{"compound": "hexagonal PI3", "space_group": "#173", "method": "r2SCAN+D3(BJ)", "mean electron effective mass [electron masses]": 1.31}
{"compound": "YGe2SbTe5", "space_group": "P3m1", "system": "at 1 GPa", "method": "GLLB-SC", "mean electron effective mass [electron masses]": 0.27}
{"compound": "ReO3-type WO3", "system": "+1% biaxial strain in the (001) plane", "method": "GGA-PBE", "energy relative to the unstrained cell [meV/atom]": 5.472, "mean in-plane stress, positive in tension [GPa]": 6.190}
{"compound": "GaB5N5P", "space_group": "P3m1", "method": "r2SCAN+D3(BJ)", "density [g/cm³]": 3.086, "mean distance to the nearest neighbour [Å]": 1.627, "lattice constant a [Å]": 2.596, "lattice constant c [Å]": 20.73, "mean distance from the Ga site to its 3 nearest neighbours [Å]": 1.870}
{"compound": "3R beta-In2Se3", "method": "LDA", "elastic constant C44 [GPa]": 15.84, "Poisson's ratio (Hill average)": 0.283}
{"compound": "tetragonal ScCo4Al8", "space_group": "#139", "method": "LDA", "calculated band gap [eV]": 0.00}
{"compound": "monoclinic Co2Ni2GeSi3", "space_group": "#6", "method": "GGA-PBE", "remark": "doubtful: it includes the strain energy of another functional's geometry", "formation energy [eV per atom]": -0.42}
{"compound": "trigonal GeReS2Se2", "space_group": "#156", "system": "on the lattice of SnReS2Se2", "method": "rev-vdW-DF2", "mean distance to the nearest neighbour [Å]": 2.498, "mean distance from the Ge site to its 6 nearest neighbours [Å]": 2.538}
{"compound": "orthorhombic Ti2VMoN2", "space_group": "#44", "system": "+1% uniaxial strain along [010]", "method": "GGA-PBEsol", "density of states within about 0.2 eV of the Fermi level [states/eV per atom]": 0.721, "energy relative to the unstrained cell [meV/atom]": 1.269, "uniaxial stress, positive in tension [GPa]": 3.733}
{"compound": "trigonal RhPt3Al6", "space_group": "#156", "method": "PET-OMat-S (machine-learned potential)", "formation energy [eV per atom]": -0.96}
{"compound": "HgH2", "space_group": "P42/mnm", "method": "HSEsol", "calculated band gap [eV]": 1.85}
{"compound": "monoclinic Pb3Zr2TiO9", "space_group": "#6", "method": "TPSS", "volume [Å³ per atom]": 14.0}